Within DD-PBE0 on HSE06 geometries, a Pd_Ge center in rutile GeO2 (charge -1, spin 1/2, about C2h symmetry, nucleus: Ge with 6 O at 1.86 to 1.92 Å, 3.43 Å from the atom with the most spin, mean of 2 alike) (remark: rough, as it's sensitive to the k-mesh; the isotropic part lacks core polarization) is found to have a ⁷³Ge Fermi contact hyperfine interaction of -2.21 MHz and a ⁷³Ge axial hyperfine parameter b (defined by A∥ = a + 2b) of -0.12 MHz.
Ge on La's site next to Ge on La's site in hexagonal La2O3 (space group P-3m1) (charge +1, spin 1/2, about C1 symmetry, nucleus: Ge with 4 O at 1.75 to 1.79 Å, part of the defect, 3.76 Å from the atom with the most spin) was studied in hybrid DFT (HSE06) (remark: this charge is never the stable one; the isotropic part lacks core polarization), where its ⁷³Ge Fermi contact hyperfine interaction equals -0.38 MHz and its ⁷³Ge axial hyperfine parameter b (defined by A∥ = a + 2b) equals -0.15 MHz.
The (Ge_Al–N_O) defect complex in alpha-Al2O3 (space group R-3c, #167) (charge +1, spin 1/2, about C1 symmetry, nucleus: Ge with 1 N at 1.85 Å and 5 O at 1.85 to 1.99 Å, part of the defect, 1.85 Å from the atom with the most spin) was studied in PBEsol on HSE06 geometries (remark: the isotropic part lacks core polarization), where its ⁷³Ge Fermi contact hyperfine interaction equals 17.4 MHz and its ⁷³Ge axial hyperfine parameter b (defined by A∥ = a + 2b) equals 0.23 MHz.
Within DD-PBE0 on HSE06 geometries, the (Ge_Si–Cu_i) defect complex in quartz (SiO2) (space group P3221, #154) (charge +2, spin 1/2, about C1 symmetry, nucleus: Ge with 4 O at 1.68 to 1.81 Å, part of the defect, 2.84 Å from the atom with the most spin) (remark: the isotropic part lacks core polarization) is found to have a ⁷³Ge Fermi contact hyperfine interaction of 1.54 MHz and a ⁷³Ge axial hyperfine parameter b (defined by A∥ = a + 2b) of 0.06 MHz.
Ge on Y's site next to interstitial H in cubic Y2O3 (space group Ia-3) (charge -1, spin 1/2, on the Y site with 6 O at a mean 2.28 Å, about C1 symmetry, nucleus: Ge with 2 O at 1.92 to 1.93 Å, part of the defect and with the most spin) was studied in DD-PBE0 on HSE06 geometries (remark: this charge is never the stable one; the isotropic part lacks core polarization), where its ⁷³Ge Fermi contact hyperfine interaction equals 42.2 MHz and its ⁷³Ge axial hyperfine parameter b (defined by A∥ = a + 2b) equals -30.8 MHz.
Within hybrid DFT (HSE06), the (Bi_Ge–S_Ge) defect complex in Ge (at the measured lattice, charge 0, spin 1/2, about Cs symmetry, nucleus: Ge with 4 Ge at 2.45 Å, 4.0 Å from the atom with the most spin, mean of 2 alike) (remark: this charge is never the stable one; sensitive to the k-mesh; the isotropic part lacks core polarization) is found to have a ⁷³Ge Fermi contact hyperfine interaction of -25.2 MHz and a ⁷³Ge axial hyperfine parameter b (defined by A∥ = a + 2b) of -1.79 MHz.
Within hybrid DFT (HSE06), the (F_C–Ge_Si) defect complex in 4H-SiC (4H polytype, charge 0, spin 1/2, on the hexagonal site of Si and the quasi-cubic site of C, about C1 symmetry, nucleus: Ge with 3 C at 1.95 to 2.06 Å, part of the defect, 3.53 Å from the atom with the most spin) (remark: rough, as it's sensitive to the k-mesh; the isotropic part lacks core polarization) is found to have a ⁷³Ge Fermi contact hyperfine interaction of -2.93 MHz and a ⁷³Ge axial hyperfine parameter b (defined by A∥ = a + 2b) of -0.32 MHz.
Within PBEsol on HSE06 geometries, a Co_Si center in zinc-blende SiGe (an ordered alloy, charge -2, spin 3/2, about Td symmetry, nucleus: Ge with 1 Co at 2.36 Å and 3 Si at 2.39 Å, 2.36 Å from the atom with the most spin, mean of 4 alike) (remark: the isotropic part lacks core polarization) is found to have a ⁷³Ge Fermi contact hyperfine interaction of -8.27 MHz and a ⁷³Ge axial hyperfine parameter b (defined by A∥ = a + 2b) of -1.21 MHz.